Calculated properties

Crystal & Space group & Theory & Remark & Result \\
\hline
Ca4SbNTe & Cmcm & r²SCAN+rVV10 & - & elastic constant (C11) 107 GPa; elastic constant (C12) 24.0 GPa; elastic constant (C13) 24.9 GPa; elastic constant (C22) 108 GPa; elastic constant (C23) 25.0 GPa; elastic constant (C33) 106 GPa \\
La$_{2}$PdGe$_{2}$ & C2/m & r2SCAN & - & elastic constant (C44) 34.1 GPa; elastic constant (C55) 43.2 GPa; elastic constant (C66) 30.0 GPa; elastic constant (C15) -4.9 GPa; elastic constant (C25) -7.1 GPa; elastic constant (C35) -18.7 GPa \\
Y$_{6}$CoZn$_{5}$ & Immm & r2SCAN & - & elastic constant (C44) 49.3 GPa; elastic constant (C55) 27.5 GPa; elastic constant (C66) 49.2 GPa \\
Ti$_{3}$Ir$_{4}$Al$_{8}$ & Fm$\bar{3}$m & r2SCAN & - & elastic constant (C11) 287 GPa; elastic constant (C12) 121 GPa; elastic constant (C44) 118 GPa \\
K$_{2}$BaCr$_{2}$O$_{8}$ & R$\bar{3}$m & r2SCAN & - & elastic constant (C11) 66.2 GPa; elastic constant (C12) 33.0 GPa; elastic constant (C13) 28.3 GPa; elastic constant (C33) 78.2 GPa; elastic constant (C44) 23.2 GPa; elastic constant (C14) -2.3 GPa \\
Hf$_{2}$Co & I4/mcm & r2SCAN & - & elastic constant (C11) 190 GPa; elastic constant (C12) 157 GPa; elastic constant (C13) 67.6 GPa; elastic constant (C33) 219 GPa; elastic constant (C44) 40.4 GPa; elastic constant (C66) 50.6 GPa \\
La$_{2}$Mg$_{4}$RuPd & Amm2 & r2SCAN & - & elastic constant (C11) 69.3 GPa; elastic constant (C12) 50.7 GPa; elastic constant (C13) 33.5 GPa; elastic constant (C22) 77.2 GPa; elastic constant (C23) 30.3 GPa; elastic constant (C33) 92.1 GPa \\
PdAuZn6 & P4/mmm & r2SCAN & - & elastic constant (C11) 150 GPa; elastic constant (C12) 117 GPa; elastic constant (C13) 109 GPa; elastic constant (C33) 153 GPa; elastic constant (C44) 57.1 GPa; elastic constant (C66) 62.4 GPa \\
BaCa$_{6}$ & C2/m & r2SCAN & - & elastic constant (C46) -3.9 GPa \\
NiRhAuSn & F-43m & r2SCAN & elastically unstable & elastic constant (C11) 148 GPa; elastic constant (C12) 194 GPa; elastic constant (C44) 59.6 GPa \\
Mg$_{2}$Pd$_{3}$Ag$_{3}$ & Pmmm & r2SCAN & - & elastic constant (C11) 160 GPa; elastic constant (C12) 82.9 GPa; elastic constant (C13) 105 GPa; elastic constant (C22) 160 GPa; elastic constant (C23) 98.5 GPa; elastic constant (C33) 149 GPa \\
ordered MnSe$_{1.5}$S$_{0.5}$ & P$\bar{3}$m1 & r²SCAN+rVV10 & - & elastic constant (C11) 114 GPa; elastic constant (C12) 26.7 GPa; elastic constant (C13) 23.0 GPa; elastic constant (C33) 28.6 GPa; elastic constant (C44) 11.6 GPa; elastic constant (C14) -5.7 GPa \\